Calculations on intermetallic SrCd₂Ga₂ (I4/mmm) (r2SCAN structure) with r²SCAN with spin–orbit coupling yield a product ρλ of resistivity and mean free path (constant mean free path, along a) of 17.5 ×10⁻¹⁶ Ω m², a product ρλ of resistivity and mean free path (constant mean free path, along c) of 11.4 ×10⁻¹⁶ Ω m² and a product ρλ of resistivity and mean free path (constant mean free path, from the conductivity's mean over directions) of 14.9 ×10⁻¹⁶ Ω m².
With HSE06, we obtain for Bi3Se4 (R-3m) (r2SCAN structure) (remark: without dispersion, so weakly bound layers or chains may lie too far apart) a product ρλ of resistivity and mean free path (constant mean free path, along a) of 25.1 ×10⁻¹⁶ Ω m², a product ρλ of resistivity and mean free path (constant mean free path, along c) of 130 ×10⁻¹⁶ Ω m² and a product ρλ of resistivity and mean free path (constant mean free path, from the conductivity's mean over directions) of 34.4 ×10⁻¹⁶ Ω m².
Calculations on NaPd3O4 (Pm-3n) (r2SCAN structure) with PBEsol yield a product ρλ of resistivity and mean free path (constant mean free path) of 20.3 ×10⁻¹⁶ Ω m².
With LAK, we obtain for LuMo6Se8 (R-3) (r2SCAN structure) a product ρλ of resistivity and mean free path (constant mean free path, along a) of 111 ×10⁻¹⁶ Ω m², a product ρλ of resistivity and mean free path (constant mean free path, along c) of 25.3 ×10⁻¹⁶ Ω m² and a product ρλ of resistivity and mean free path (constant mean free path, from the conductivity's mean over directions) of 52.2 ×10⁻¹⁶ Ω m².
With r2SCAN, we obtain for perovskite Ti₃AlC (r2SCAN structure) (remark: the lattice has imaginary phonons at 295 K in one or more functionals) a product ρλ of resistivity and mean free path (constant mean free path) of 16.4 ×10⁻¹⁶ Ω m².
With r2SCAN, we obtain for intermetallic Al₅Mo (R3̄c) (r2SCAN structure) a product ρλ of resistivity and mean free path (constant mean free path, along a) of 22.3 ×10⁻¹⁶ Ω m², a product ρλ of resistivity and mean free path (constant mean free path, along c) of 19.7 ×10⁻¹⁶ Ω m² and a product ρλ of resistivity and mean free path (constant mean free path, from the conductivity's mean over directions) of 21.4 ×10⁻¹⁶ Ω m².
With PBEsol, we obtain for RhBi3 (Pnma) (r2SCAN structure, axes b < a < c) (remark: without dispersion, so weakly bound layers or chains may lie too far apart) a product ρλ of resistivity and mean free path (constant mean free path, along a) of 30.2 ×10⁻¹⁶ Ω m², a product ρλ of resistivity and mean free path (constant mean free path, along b) of 15.0 ×10⁻¹⁶ Ω m², a product ρλ of resistivity and mean free path (constant mean free path, along c) of 28.8 ×10⁻¹⁶ Ω m² and a product ρλ of resistivity and mean free path (constant mean free path, from the conductivity's mean over directions) of 22.3 ×10⁻¹⁶ Ω m².
With r2SCAN, we obtain for AlB2-type CaGa₂ (P6/mmm) (r2SCAN structure) (remark: the lattice has imaginary phonons at 295 K in one or more functionals) a product ρλ of resistivity and mean free path (constant mean free path, along a) of 16.5 ×10⁻¹⁶ Ω m², a product ρλ of resistivity and mean free path (constant mean free path, along c) of 15.8 ×10⁻¹⁶ Ω m² and a product ρλ of resistivity and mean free path (constant mean free path, from the conductivity's mean over directions) of 16.3 ×10⁻¹⁶ Ω m².
With LAK, we obtain for the osmium germanide OsGe₂ (C2/m) (r2SCAN structure, axes b < c < a) (remark: its Fermi surface is small, so slight doping could change this greatly; it has a gap, or nearly one, in some functional, so may be no metal) a product ρλ of resistivity and mean free path (constant mean free path, from the conductivity's mean over directions) of 399 ×10⁻¹⁶ Ω m².
Calculations on intermetallic Hf₂Ni (I4/mcm) (r2SCAN structure) with r2SCAN yield a product ρλ of resistivity and mean free path (constant mean free path, along a) of 32.5 ×10⁻¹⁶ Ω m², a product ρλ of resistivity and mean free path (constant mean free path, along c) of 23.8 ×10⁻¹⁶ Ω m² and a product ρλ of resistivity and mean free path (constant mean free path, from the conductivity's mean over directions) of 28.9 ×10⁻¹⁶ Ω m².
Calculations on intermetallic SrHg₂In₂ (I4/mmm) (r2SCAN structure) with r2SCAN yield a product ρλ of resistivity and mean free path (constant mean free path, along a) of 13.3 ×10⁻¹⁶ Ω m², a product ρλ of resistivity and mean free path (constant mean free path, along c) of 18.5 ×10⁻¹⁶ Ω m² and a product ρλ of resistivity and mean free path (constant mean free path, from the conductivity's mean over directions) of 14.6 ×10⁻¹⁶ Ω m².
Calculations on rock-salt YSe (r2SCAN structure) with HSE06 (remark: the lattice has imaginary phonons at 295 K in one or more functionals) yield a product ρλ of resistivity and mean free path (constant mean free path) of 10.8 ×10⁻¹⁶ Ω m².